Computed values

formula	functional	remark	barrier for descending the step by exchange, from its upper edge [eV]	Ehrlich-Schwoebel barrier by exchange (descent saddle less terrace saddle) [eV]
single Co adatom at an A step (with a square microfacet) of Ru(0001)	r²SCAN+rVV10	this method missed its lab check on barriers; the program warned about an electronic state; the slab's magnetism may be an artefact	0.611	0.621